Simulation summary

[r²SCAN] zirconium aluminum germanide (Zr5Al13Ge2) (C2/m): density = 4.55 g/cm³, energy above competing phases = 9 meV/atom, cohesive energy = 4.65 eV/atom, states at Fermi level = 0.24 per eV per atom
[r2SCAN+rVV10] K2Zn3Bi3 intermetallic (P6_3/mcm): density = 5.12 g/cm³, energy above competing phases = 186 meV/atom, cohesive energy = 1.91 eV/atom, states at Fermi level = 0.57 per eV per atom
[r²SCAN] calcium zirconium oxide (CaZr2O2) (R-3m): density = 5.62 g/cm³, energy above competing phases = 69 meV/atom, cohesive energy = 6.24 eV/atom, states at Fermi level = 0.21 per eV per atom
[r²SCAN] FeAu intermetallic (P4/nmm): density = 14.07 g/cm³, cohesive energy = 4.00 eV/atom, states at Fermi level = 0.698 per eV per atom
[GGA-PBEsol] BaSrMg2Ta2N6 (Pmmn): density = 6.97 g/cm³, energy above competing phases = 34 meV/atom
[optB86b-vdW] InSiS3 (P-31m): density = 3.63 g/cm³, energy above competing phases = 2 meV/atom
[r²SCAN] lutetium scandium chromium oxide (Lu3ScCr6O24) (C2): density = 4.72 g/cm³, energy above competing phases = 20 meV/atom, cohesive energy = 5.54 eV/atom
[r²SCAN] PdHfO4 (P2/c): density = 8.43 g/cm³, energy above competing phases = 92 meV/atom, cohesive energy = 5.67 eV/atom